Calculated properties

According to LDA, SbAs$_{3}$Se$_{8}$ (Cm) (remark: doubtful: it includes the strain energy of another functional's geometry) has an energy relative to the composition-weighted average of AsSe$_{2}$ and SbSe$_{2}$ in their C2/m forms of 9.865 meV per atom.